Computed values

| Formula | System | Functional | Remark | Result |
|---|---|---|---|---|
| Ge–Si bond cleavage in GeH2(SiH3)-SiH3 (a cluster model of SiGe) by F⁻ in aqueous solution | explicit solvation by 2 further H2O, 1 mol dm⁻³ etchant, direct mechanism involving no adduct, as an alternative to the lowest route found | r2SCAN-D4/SMD//B3LYP-D4 | this method missed its lab check; ωB97M-V's barriers for Ge and SiGe are far above those from measured etch rates | free energy of activation ΔG_act (25 °C, max. rise from reactants or any prior minimum) 154.8 kJ/mol |
| Si–Si cleavage through H3PO4-assisted water attack on SiH2(OH)-SiH3 (a molecular model of silicon) in aqueous solution | 3 additional explicit water molecules, 1 M etchant, associative pathway, not the lowest path found | ωB97M-V/SMD//B3LYP-D4 | this method missed its lab check | free energy of activation ΔG_act (25 °C, max. rise from reactants or any prior minimum) 120.5 kJ/mol |
| the aqueous cleavage of the Si-N bond of Si(OH)3-NHSiH3 (a cluster model of silicon nitride) by water | no further explicit waters, etchant at 1 mol/L, an alternative to the lowest path found, associative path | r2SCAN-D4/SMD//B3LYP-D4 | this method missed its lab check; ωB97M-V's Si-N barriers are far below those from measured etch rates | free energy of activation ΔG_act (25 °C, max. rise from reactants or any prior minimum) 117.4 kJ/mol |
| the aqueous cleavage of the Y-O bond of YCl2(H2O)-OY(OH)2(H2O) (a cluster model of Y2O3) by HF | 3 further explicit waters, etchant at 1 mol/L, a path on which the metal first binds the new group | ωB97M-V/SMD//B3LYP-D4 | this method missed its lab check; another path, with a much lower barrier, may be taken instead; the metal has fewer neighbors than in many solids, so may react far more easily than its film; the metal may hold too few waters; ωB97M-V's barriers on metals are below measured ones; forms with a further bridge, which can be much lower, were left out | free energy of activation ΔG_act (25 °C, max. rise from reactants or any prior minimum) 54.7 kJ/mol; log10 of the reaction rate per bond in 1/s from the Eyring equation at 25 °C with 1 M etchant 3.2 |
| the aqueous cleavage of the Ge-N bond of GeF3-NH2 (a cluster model of the oxidised surface of a nitride of Ge) by HF | 3 further explicit waters, etchant at 1 mol/L, an alternative to the lowest path found, associative path | LC-ωPBE-D3(BJ)/SMD//B3LYP-D4 | this method missed its lab check | free energy of activation ΔG_act (25 °C, max. rise from reactants or any prior minimum) 95.3 kJ/mol |
| aqueous-phase oxidation of Ga(OH)2(H2O)-AsH2 (a model cluster for GaAs) with Br2 at the Ga-As bond | 3 more waters included explicitly, 1 mol dm⁻³ etchant, oxidation proceeds stepwise | ωB97M-V/C-PCM//B3LYP-D4 | this method missed its lab check; rough, as its top isn't a saddle; the metal has fewer neighbors than in many solids, so may react far more easily than its film; the metal may hold too few waters; ωB97M-V's barriers on metals are below measured ones | free energy of activation ΔG_act (25 °C, max. rise from reactants or any prior minimum) 10.6 kJ/mol; log10 of the reaction rate per bond in 1/s from the Eyring equation at 25 °C with 1 M etchant 10.9 |
| the aqueous cleavage of the Si-H bond of Si(OH)3-H by F⁻ with NH4⁺ | 3 further explicit waters, etchant at 1 mol/L, its parts already together, associative path | ωB97M-V/C-PCM//B3LYP-D4 | this method missed its lab check | free energy of activation ΔG_act (25 °C, max. rise from reactants or any prior minimum) 73.2 kJ/mol; log10(k_Eyring/s⁻¹) per bond at 25 °C with 1 mol/L pre-associated etchant 0.0 |
| aqueous cleavage of the Si-N bond of the silicon oxynitride cluster model Si(OSiH3)2(NH2)-NHSiH3 by OH⁻ with N(CH3)4⁺ | associative reaction path, 1 M etchant as a preformed complex, 3 added explicit waters | ωB97M-V/SMD//B3LYP-D4 | this method missed its lab check; probably overstates the barrier, as another protonated group would leave first; ωB97M-V's Si-N barriers are far below those from measured etch rates | Gibbs energy of activation at 25 °C taken as the largest increase from the reactants or any preceding minimum on or off the reaction path 48.7 kJ/mol; log10(k_Eyring/s⁻¹) per bond at 25 °C with 1 mol/L pre-associated etchant 4.3 |
| HF2⁻-mediated Zr–O bond cleavage in the Zr(OSiH3)2(OH)-OSiH3 cluster model of zirconium silicate in aqueous solution | explicit solvation by 3 extra H2O, etchant conc. 1 M, alternate mechanism to the lowest found, via initial addition of the new ligand to the metal | LC-ωPBE-D3(BJ)/SMD//B3LYP-D4 | this method missed its lab check; the metal has fewer neighbors than in many solids, so may react far more easily than its film; the metal may hold too few waters; ωB97M-V's barriers on metals are below measured ones; forms with a further bridge, which can be much lower, were left out | free energy of activation ΔG_act (25 °C, max. rise from reactants or any prior minimum) 83.5 kJ/mol |
| oxidation by aqueous H2O2 of the Si–Si bond in silicon modeled as a SiH(SiH3)2–SiH3 cluster | 1 extra explicit H2O, 1 M etchant, multistep oxidation | ωB97M-V/C-PCM//B3LYP-D4 | this method missed its lab check | free energy of activation ΔG_act (25 °C, max. rise from reactants or any prior minimum) 151.2 kJ/mol; log10 of the reaction rate per bond in 1/s from the Eyring equation at 25 °C with 1 M etchant -13.7 |
| Ge–O bond cleavage in Ge(OH)3-OGe(OH)3 (a cluster model of GeO2) by F⁻ in aqueous solution | 6 additional explicit water molecules, 1 M etchant, associative pathway, not the lowest path found | PBE0-D3(BJ)/SMD//B3LYP-D4 | this method missed its lab check | free energy of activation ΔG_act (25 °C, max. rise from reactants or any prior minimum) 55.5 kJ/mol |
| In–N bond cleavage in In(NH2)2(NH3)-NHIn(NH2)2(NH3) (a cluster model of InN) by HF in aqueous solution | microsolvated by 3 extra waters, 1 mol/L etchant, metal binds the entering ligand first | r2SCAN-D4/SMD//B3LYP-D4 | this method missed its lab check; the metal has fewer neighbors than in many solids, so may react far more easily than its film; the metal may hold too few waters; ωB97M-V's barriers on metals are below measured ones; forms with a further bridge, which can be much lower, were left out | free energy of activation ΔG_act (25 °C, max. rise from reactants or any prior minimum) 53.7 kJ/mol; log10 of the reaction rate per bond in 1/s from the Eyring equation at 25 °C with 1 M etchant 3.4 |